DFT results

Within r2SCAN+rVV10, a CuInP2S6-type monolayer of AgBiP2Se6 (relaxed from a polar start, dipole pointing up) (remark: not checked against measurements) is found to have a shortest Bi-Se distance (Bi with 6 neighbors) of 2.95 Å, a longest Bi-Se distance (Bi with 6 neighbors) of 2.96 Å, a shortest Ag-Se distance (Ag with 6 neighbors) of 2.81 Å and a longest Ag-Se distance (Ag with 6 neighbors) of 2.95 Å.